Calculated properties

- Ag2Sn3PbAs6 (P1): r²SCAN density 6.015 g cm⁻³, ⟨d$_{NN}$⟩ 2.588 Å, lattice parameter along the a axis 7.410 Å, b 7.439 Å, c lattice constant 7.470 Å, average of the 4 shortest interatomic distances from the Pb site 2.748 Å
- AsLiOSe (Cm): HSE03 calculated minimum direct energy gap 1.260 eV